Formula; experimental value; Theory; Remark; Result
BeTe(110) with a TiSb2(110) overlayer; -; r2SCAN+rVV10; this method failed a lab check: work of separation; work of separation W_sep 0.609 J/m^2
Ir2P(100) with a NbC(100) overlayer; -; r2SCAN+rVV10; -; "work of separation W_sep 3.80 J/m^2; minimum interfacial distance 2.17 angstrom; Φ(NbC) − Φ(Ir2P) -1.47 eV"
Pnma NaMgF3(101) on Ia-3 Lu2O3(100); -; r2SCAN+rVV10; -; "work of separation W_sep 1.36 J/m^2; minimum interfacial distance 2.00 angstrom; interface dipole 0.238 eV"
ZnRh2O4(110) with a ZnGa2O4(110) overlayer, lattice match 2; -; r2SCAN+rVV10; -; "work of separation W_sep 4.35 J/m^2; minimum interfacial distance 1.98 angstrom; interface dipole -0.136 eV"
Ba2MgWO6(100) with a SrTiO3(100) overlayer; -; r2SCAN+rVV10; -; "work of separation W_sep 2.89 J/m^2; minimum interfacial distance 1.87 angstrom; interface dipole 2.48 eV"
Bi2TeO6(010) with a TiO2(112) (I4_1/amd) overlayer; -; r2SCAN+rVV10; -; "work of separation W_sep 1.42 J/m^2; minimum interfacial distance 1.97 angstrom; interface dipole 0.288 eV"
cubic HfO2(110) with a SrCl2(110) overlayer; -; r2SCAN+rVV10; -; "work of separation W_sep 1.41 J/m^2; minimum interfacial distance 2.48 angstrom; interface dipole -0.392 eV"
ZnGeN2(100) with a MgGeN2(100) overlayer, lattice match 2; -; r2SCAN+rVV10; -; "work of separation W_sep 4.18 J/m^2; minimum interfacial distance 1.86 angstrom; interface dipole -0.732 eV"
CaSe(100) with a NbP(101) overlayer, lattice match 2; -; r2SCAN+rVV10; this method failed a lab check: work of separation; work of separation W_sep 0.679 J/m^2
C2/c LuNbO4(010) on R-3m Bi2GeTe4(0001); -; r2SCAN+rVV10; -; "work of separation W_sep 0.313 J/m^2; minimum interfacial distance 3.20 angstrom; interface dipole 0.238 eV"
SiO2(110) (rutile structure)/Ni(001) interface; Ni on SiO2: work of adhesion 1.02 J/m² (liquid metal, sessile drop); r2SCAN+rVV10; this method failed a lab check: a work of adhesion's change between two substrates; "work of separation W_sep 1.39 J/m^2; work of adhesion (capped at twice the metal surface energy) 1.39 J/m^2; contact angle 122 deg"
Fm-3m Al(110) on F-43m BeTe(110); -; r2SCAN+rVV10; this method failed a lab check: work of separation; work of separation W_sep 0.640 J/m^2
Ni3B(011) with a LuS(100) overlayer; -; r2SCAN+rVV10; -; "work of separation W_sep 2.92 J/m^2; minimum interfacial distance 2.41 angstrom; Φ(LuS) − Φ(Ni3B) -2.35 eV"
Ge(111) with a WSi2(110) overlayer; -; r2SCAN+rVV10; this method failed a lab check: work of separation; work of separation W_sep 2.22 J/m^2
P3m1 CuScS2(11-20) on P3121 BaZnO2(10-10); -; r2SCAN+rVV10; -; "work of separation W_sep 2.10 J/m^2; minimum interfacial distance 1.91 angstrom; interface dipole 0.849 eV"
AuZn(100) with a HfN(100) overlayer; -; r2SCAN+rVV10; -; "work of separation W_sep 2.43 J/m^2; minimum interfacial distance 2.85 angstrom; Φ(HfN) − Φ(AuZn) -2.74 eV"